Simulation summary

* C26H8Cl2F14N2O4 [#2]: HSE06+D3(BJ) enthalpy of formation -0.72 eV per atom
* Ba2GeSe2S2 [P21/m]: SevenNet-l3i5 (machine-learned potential) enthalpy of formation -1.41 eV per atom
* C8H6CrSe4 [#2]: r²SCAN (remark: doubtful: it includes the strain energy of another functional's geometry) enthalpy of formation 0.39 eV per atom
* ordered PbSnSe0.25Te1.75 [#160]: PBEsol enthalpy of formation -0.35 eV per atom